When a sheet of SiSSe (space group P3m1) (3 layers) is calculated with PBE+D3(BJ) (remark: doubtful), the ionisation energy is 5.91 eV. When the (001) surface of FePdSi2 (space group P21) (4.7 Å film) is calculated with PBE (remark: doubtful), the ionisation energy is 4.78 eV.